Computed values

According to r2SCAN, Co4Mn4Si7PN16 (P1) has a ρ_calc of 4.54 g/cc, an energy above the convex hull of competing phases of 58 meV atom⁻¹, an atomization energy per atom of 5.32 eV per atom and a DOS at E_F of 0.27 per eV per atom.

At the r2SCAN+U level, Li2CuVO4 (I-42m) shows a calculated bandgap of 1.13 eV.